Computed values

When RuO(OH)* → RuO$_{2}$* + H* on Al/Ru-terminated RuAl(110) is calculated with rev-vdW-DF2, the O–H distance in the transition state, breaking bond is 1.36 Å, the abs(ν$_{imag}$) at the TS, rigid slab is 1238 cm-1, the net charge on the adsorbate at the saddle point (Bader partitioning) is -1.82 e and the ZPE correction to E$_{a}$,fwd is -0.20 eV. We ran rev-vdW-DF2 on the reaction OH* → H* + O* on Al/Cu-terminated θ-CuAl2(101) and found that its O–H distance in the transition state, breaking bond is 1.28 Å, its abs(ν$_{imag}$) at the TS, rigid slab is 1385 cm-1, its net charge on the adsorbate at the saddle point (Bader partitioning) is -1.58 e and its ZPE correction to E$_{a}$,fwd is -0.19 eV. When H$_{2}$O$_{2}$(ads) → OOH(ads) + H(ads) on Rh(111) at a CH$_{2}$CHCH$_{2}$ precoverage of 3.0 nm⁻² (1.01 nm² surface supercell) is calculated with rev-vdW-DF2 (remark: a reactant or product has no intact minimum), the O–H distance in the transition state, breaking bond is 1.48 Å, the abs(ν$_{imag}$) at the TS, rigid slab is 559 cm-1, the net charge on the adsorbate at the saddle point (Bader partitioning) is -0.35 e and the ZPE correction to E$_{a}$,fwd is -0.19 eV. When CH$_{3}$OH(ads) → CH$_{3}$O(ads) + H(ads) on Mo(110) at a CH$_{2}$CHCHCH$_{2}$ precoverage of 1.8 nm⁻² (1.12 nm² surface supercell) is calculated with rev-vdW-DF2 (remark: the layer has a lower arrangement that the search missed), the O–H distance in the transition state, breaking bond is 1.18 Å, the abs(ν$_{imag}$) at the TS, rigid slab is 979 cm-1, the net charge on the adsorbate at the saddle point (Bader partitioning) is -0.37 e and the ZPE correction to E$_{a}$,fwd is -0.17 eV. We ran rev-vdW-DF2 on the reaction H2O* + O* → 2 OH* on Al-terminated D023-ZrAl3(110) (remark: the barrier may be too low, as DFT didn't follow the whole path) and found that its O–H distance in the transition state, breaking bond is 1.29 Å, its hydrogen-oxygen distance in the activated complex (bond being formed) is 1.20 Å, its abs(ν$_{imag}$) at the TS, rigid slab is 825 cm-1, its net charge on the adsorbate at the saddle point (Bader partitioning) is -1.78 e and its ZPE correction to E$_{a}$,fwd is -0.11 eV. When H$_{2}$O* → OH* + H* on Ru(0001) at a MeCp precoverage of 1.9 nm⁻² (1.59 nm² surface supercell) is calculated with rev-vdW-DF2, the O–H distance in the transition state, breaking bond is 1.42 Å, the abs(ν$_{imag}$) at the TS, rigid slab is 1160 cm-1, the net charge on the adsorbate at the saddle point (Bader partitioning) is -0.40 e and the ZPE correction to E$_{a}$,fwd is -0.20 eV. When the reaction CH3C(CH2)OH* → CH3C(CH2)O* + H* on Pt(111) is calculated with rev-vdW-DF2, the O–H distance in the transition state, breaking bond is 1.48 Å, the abs(ν$_{imag}$) at the TS, rigid slab is 706 cm-1, the net charge on the adsorbate at the saddle point (Bader partitioning) is 0.00 e and the ZPE correction to E$_{a}$,fwd is -0.17 eV.